{"compound": "Ti₃ZrSi₄", "space_group": "Pm, no. 6", "method": "PBEsol", "remark": "doubtful: it includes the strain energy of another functional's geometry", "formation enthalpy [eV/atom]": -0.87}
{"compound": "HfZrSr₂O₆", "space_group": "P4/mmm, no. 123", "method": "PBE", "formation enthalpy [eV/atom]": -3.32}
{"compound": "Zr₂GaTlO₆", "space_group": "Amm2, no. 38", "method": "PBE", "remark": "doubtful: it includes the strain energy of another functional's geometry", "formation enthalpy [eV/atom]": -2.33}
{"compound": "NiCoB2", "space_group": "Pmn21", "method": "WC", "remark": "doubtful: it includes the strain energy of another functional's geometry", "formation enthalpy [eV/atom]": -0.35}
{"compound": "TiZrPb₂O₆", "space_group": "P4mm, no. 99", "method": "LDA", "formation enthalpy [eV/atom]": -2.74}
{"compound": "GeBiSbS4", "space_group": "I-4m2", "method": "RPBE", "formation enthalpy [eV/atom]": -0.11}
{"compound": "PdPtGe₂", "space_group": "P2₁/m, no. 11", "method": "PBEsol", "formation enthalpy [eV/atom]": -0.53}
{"compound": "Sn₂CuAu", "space_group": "R3, no. 146", "method": "r2SCAN", "formation enthalpy [eV/atom]": -0.06}
{"compound": "YLaH₆O₆", "space_group": "P6̄, no. 174", "method": "LAK", "formation enthalpy [eV/atom]": -2.16}
{"compound": "Ge₂InSbTe₅", "space_group": "P3̄m1, no. 164", "system": "P3̄m1 ordering, 0% unlike pairs", "method": "rev-vdW-DF2", "formation enthalpy [eV/atom]": -0.15}
{"compound": "AlB₂N₃", "space_group": "Fmm2, no. 42", "method": "PET-MAD-S 1.6 (machine-learned potential)", "remark": "doubtful: it includes the strain energy of another functional's geometry", "formation enthalpy [eV/atom]": -1.07}
{"compound": "InSc₃N₄", "space_group": "C2/c, no. 15", "method": "PBEsol", "formation enthalpy [eV/atom]": -1.50}
{"compound": "GaInCd₄O₆", "space_group": "P2/m, no. 10", "method": "PBE", "formation enthalpy [eV/atom]": -1.20}
{"compound": "PtP₂", "space_group": "P3̄m1, no. 164", "method": "PBE+D3(BJ)", "formation enthalpy [eV/atom]": -0.27}
{"compound": "fluorite HfH2", "space_group": "Fm-3m", "method": "PBE", "formation enthalpy [eV/atom]": -0.46, "measured": "HfH2 (I4/mmm): formation enthalpy = -132.7 kJ/mol"}
{"compound": "Nb₃Ta₂C₂N₃", "space_group": "Amm2, no. 38", "method": "PBEsol", "formation enthalpy [eV/atom]": -0.94}